Computed values

CaCs2F6Na in Fm-3m, 6 GPa; hybrid DFT (HSE06); mean atomic volume: 16.4 Å^3/atom
Al3Cu in Pm-3n; hybrid DFT (HSE06) (remark: doubtful: it includes the strain energy of another functional's geometry); formation enthalpy: 0.02 eV per atom